First-principles data

1. Rb2Pt3US6 (Fmmm), (011) surface, ending in 2 S over RbS, from the bulk band edges: r²SCAN E_vac − E_VBM 4.73 eV
2. Sr2CoSbO6 (C2/m), (111) surface, ending in 2 O over O, from the bulk band edges: HSE E_vac − E_VBM 7.27 eV
3. lithium barium rhenium nitride (LiBa2ReN4) (P21/m, #11), (0 0 1)-oriented surface, top layer Ba, then LiN, from the bulk band edges: HSE E_vac − E_VBM 3.61 eV
4. BaV3O8 (P21/m), (100) surface, ending in 2 O over O, from the bulk band edges: r²SCAN+U E_vac − E_VBM 7.21 eV